Simulation summary

r²SCAN+rVV10 gives ordered Cd0.8Zn0.2Se (11-20) [R3m] a γ_surf of 0.45 J m-2. r²SCAN+U gives silver manganese fluoride (Ag2MnF6) [P-3] a heat of formation of -2.01 eV/atom.